First-principles data

When ZnAgLaAs₂ in P3m1 (shear strain of +3.6% between the [1-100] and [0001] directions) is calculated with DFT (PBEsol), the energy relative to the unstrained cell is -0.282 meV/atom and the shear stress is 0.060 GPa. When a 2D form of YLaTe₆ (biaxially strained in plane by +1.5%) is calculated with PET-OMat-S (machine-learned potential), the energy relative to the unstrained cell is 5.631 meV/atom and the mean in-plane stress, positive in tension is 2.419 N/m. We ran PBE+D3(BJ) on ordered SnS₁.₅Se₀.₅ in P3m1 (biaxially strained by +3% in the (11-20) plane, cell otherwise fixed) and found that its energy relative to the unstrained cell is 10.34 meV/atom and its mean in-plane stress, positive in tension is 2.202 GPa. When Al₄TeSeS₂ in P3m1 ([1-100] axis strained uniaxially by +1.5%) is calculated with PBE+D3(BJ), the energy relative to the unstrained cell is 1.364 meV/atom and the uniaxial stress, positive in tension is 1.285 GPa.